NbSe2 in R-3m by v2-sregTM => calculated band gap 0.00 eV; vs expt.: NbSe2 (trigonal prismatic polymorph): band gap 0 eV (a metal, no gap)
Sn2CuIn in P4/mmm by revTPSS => mean density of states in a window of roughly ±0.2 eV centred on EF 0.433 states/eV per atom, average electron speed at the Fermi level 10.64 10⁵ m/s
Hg8S5Te3 in P3m1 by PET-MAD-S 1.6 (machine-learned potential) (remark: without LO-TO splitting) => highest-frequency Γ mode without LO–TO splitting 272 1/cm
RbK2F3 in Immm by DFT (PBEsol) => ΔHf -2.62 eV per atom
Hf3C2N in I4/mmm by r2SCAN+rVV10+SOC => V/N 12.1 Å³/atom
Pb3STeSe in C2/m by DFT-LDA => ω_max(Γ) of the simulation cell 192.1 1/cm
Ru2Si in I4/mmm, in the Pt2Si lattice by rev-vdW-DF2 => lowest zone-center optical phonon frequency (negative if imaginary) 133.6 1/cm
HfTiNbGe in P4mm, on the lattice of HfTiNbSn by DFT (PBEsol) (remark: without LO-TO splitting) => highest-frequency Γ mode without LO–TO splitting 219 1/cm